Sc2IrPtIn4 (Amm2), neutral In vacancy (12-fold site), 24-atom cell, from the pure elements by rMS-RPBEl (remark: doubtful: it includes the strain energy of another functional's geometry) => defect formation energy 1.89 eV
La2AgIn3 (P3m1), (11-20) surface, 9.8 Å film by PBEsol => E_vac − EF 3.70 eV
Al8As7Sb (Cm), neutral O interstitial, 48-atom cell, from the pure elements by HSE06 (remark: doubtful: it includes the strain energy of another functional's geometry) => defect formation energy -1.46 eV
HfSe3 (P21/m, no. 11), Y-for-Hf substitution, 1 in 8 by HSE06+D3(BJ) => substitution energy 0.02 eV